First-principles data

Task: estimate the DFT-HSE06 result for oxygen interstitial near the heterointerface of an amorphous Al2O3 film on amorphous SiO2 (host a-Al2O3, depth from interface 2: 0.9 Å, bonded neighbors: 4 Al at q = +2, 4 Al at q = -2) (remark: one site in one model; a metastable level; the glass itself may hold the carrier; the defect moves or rebonds away from this site; not converged with the cell's size; this method missed its lab check; includes rebonding).
Answer: energy of the vertical +1 → 0 charge transition level measured from the valence band edge of amorphous Al2O3 2.14 eV, reorganization energy in the final charge state, q = +1 → 0 1.92 eV and mass-weighted distortion ΔQ (+1/0) 4.3 amu^½ Å